Compound; Case; Method; Remark; Result
rs-AlN with 4.17 cation% Ga and 4.17 cation% La; stress-free, one quasi-random Al44Ga2La2N48 cell; DFT (PBEsol); not checked against measurements; a lattice parameter 4.132 Å
layered hexagonal (held flat) Al0.75Sc0.25N with As on 8.33% of the anion sites; stress-free, one quasi-random Al36Sc12N44As4 cell; DFT-LDA; not checked against measurements; "a lattice parameter 3.435 Å; c-axis lattice parameter 4.362 Å"
rs-GaN with 25 cation% Be and 25 cation% Si; stress-free, one quasi-random Ga24Be12Si12N48 cell; DFT (PBEsol); not checked against measurements; a lattice parameter 4.113 Å
rock salt Al0.75Sc0.25N with Ca on 8.33% of the cation sites and Ti on 8.33% of the cation sites; stress-free, one quasi-random Al28Sc12Ti4Ca4N48 cell; DFT-LDA; not checked against measurements; a lattice parameter 4.226 Å
polar orthorhombic Hf0.5Zr0.5O2 (Pca2₁) with C on 1.56% of anion sites, charge-compensated by vacancies on 1.56% of O sites; stress-free, one quasi-random Hf16Zr16CO62 cell; r2SCAN meta-GGA; not checked against measurements; "a lattice parameter 5.246 Å; unit-cell parameter b 5.069 Å; c-axis lattice parameter 5.099 Å"
polar orthorhombic (Pca21) ZrO2 with Y on 3.12% of the cation sites and H on 1.56% of the anion sites; stress-free, one quasi-random Zr31YO63H cell; r2SCAN meta-GGA; not checked against measurements; "a lattice parameter 5.289 Å; unit-cell parameter b 5.079 Å; c-axis lattice parameter 5.107 Å"
zb-GaN:Zn,Sn with Zn on 16.7% and Sn on 16.7% of cation sites; stress-free, one quasi-random Ga32Zn8Sn8N48 cell; DFT-LDA; not checked against measurements; a lattice parameter 4.541 Å
Ruddlesden-Popper Sr4Ti3O10 with 2 Ca for Sr in 2 formula units; lowest arrangement found, stress-free, space group Pc, the ideal Ruddlesden-Popper cell's axes a ≤ b; r2SCAN+rVV10; "not checked against measurements; the Ruddlesden-Popper cell can't hold tilts that may lower it"; "unit cell parameter a 3.888 Å; b lattice parameter 3.888 Å; c-axis lattice constant 27.651 Å; cell volume per formula unit 209.02 Å³; mean bridging-anion bond angle between neighbouring octahedra 171.2 °; largest departure of a unit-cell angle from 90° 0.3 °"